wurtzite GaN in P63mc, Be on Ga's site next to Sc on Ga's site, net spin 1 μB at charge 0 and 0 μB at charge -1 / r²SCAN (remark: one charge would lose its carrier to a band) / ΔQ (0/-1): 2.54 amu^½ Å / maximum atomic displacement between charge states 0 and -1: 0.40 angstrom
Ni(N,N,N',N'-tetramethylethylenediamine)Cl2* + AlH3* → Ni(N,N,N',N'-tetramethylethylenediamine)Cl* + AlH3Cl* on Al-terminated Ni2Al3(10-11), tmeda: tetramethylethylenediamine / rev-vdW-DF2 (remark: this method puts whole depositions too far uphill) / ΔEr (each adsorbed species calculated separately): -0.40 eV